DFT results

Task: estimate the HISS result for an Ag_i center in monoclinic HfO2 (space group P2_1/c) (net spin moment: 1 μB for charge 0, 0 μB for charge -1) (remark: one charge is never the lowest (negative U); one vibration describes it poorly; such barriers missed their lab check, and real ones can be far lower).
Answer: classical capture barrier from the configuration-coordinate curves (electron capture at charge 0) 0.00 eV and Marcus capture barrier (electron capture at charge 0) 0.00 eV

Q: What does HISS give for a Pd_Si center in diamond cubic Si (net spin moment: 0 μB for charge 0, 1 μB for charge -1) (remark: the spin is unsure; the carrier changes its orbital on the way; from an extrapolated curve; such barriers missed their lab check, and real ones can be far lower)?
A: The classical capture barrier from the configuration-coordinate curves (electron capture at charge 0) is 0.09 eV.

Task: estimate the HSE06 hybrid DFT result for a Cr_Si center in beta-Si3N4 (net spin moment: 3 μB for charge -1, 4 μB for charge -2) (remark: such barriers missed their lab check, and real ones can be far lower).
Answer: classical capture barrier from the configuration-coordinate curves (electron capture at charge -1) 0.28 eV and Marcus capture barrier (electron capture at charge -1) 0.24 eV

Task: estimate the DD-r2SCAN result for a Rh_Ga center in InGaZnO4 (space group P2/m) (ordered cations, spin moment of 2 μB in the 0 charge state and 1 μB in the -1 charge state) (remark: from an extrapolated curve; such barriers missed their lab check, and real ones can be far lower).
Answer: classical capture barrier from the configuration-coordinate curves (hole capture at charge -1) 1.70 eV

Task: estimate the HISS result for interstitial Au in wurtzite GaN (space group P63mc) (net spin 0 μB at charge +1 and 1 μB at charge 0, in a metastable form at charge +1) (remark: such barriers missed their lab check, and real ones can be far lower).
Answer: classical capture barrier from the configuration-coordinate curves (electron capture at charge +1) 0.08 eV

Q: What does r2SCAN meta-GGA give for a W_Hf center in HfZrO4 (space group Pc) (net spin moment: 1 μB for charge +1, 2 μB for charge 0) (remark: the host also self-traps holes; from an extrapolated curve; such barriers missed their lab check, and real ones can be far lower)?
A: The classical capture barrier from the configuration-coordinate curves (hole capture at charge 0) is 1.13 eV.

Q: What does HISS give for a Cr_Al center in α-Al2O3 (net spin moment: 1 μB for charge +2, 2 μB for charge +1) (remark: such barriers missed their lab check, and real ones can be far lower)?
A: The classical capture barrier from the configuration-coordinate curves (hole capture at charge +1) is 0.21 eV and the Marcus capture barrier (hole capture at charge +1) is 0.21 eV.

Task: estimate the r2SCAN meta-GGA result for a Mn_Ga center in beta-Ga2O3 (space group C2/m) (gallium site having 6 oxygen neighbours, mean distance 2.00 Å, excess of spin-up over spin-down worth 4 μB at charge 0 and 5 μB at charge -1) (remark: the host also self-traps holes; from an extrapolated curve; such barriers missed their lab check, and real ones can be far lower).
Answer: classical capture barrier from the configuration-coordinate curves (hole capture at charge -1) 0.58 eV and Marcus capture barrier (hole capture at charge -1) 0.61 eV